compound  symmetry  system  method  remark  log₁₀ D*_O (1200 K, perfect crystal, MD with DFT-corrected potential, value or upper limit) [cm²/s]  log₁₀ σ_O (ionic, 1200 K, perfect crystal, MD with DFT-corrected potential, value or upper limit) [S/cm]
Ba₂BiNbO₆  R3̄, No. 148  element: O, temperature: 1200, vacancies: 0  PET-MAD corrected by r²SCAN, by classical dynamics  an upper limit  -7.84  -2.49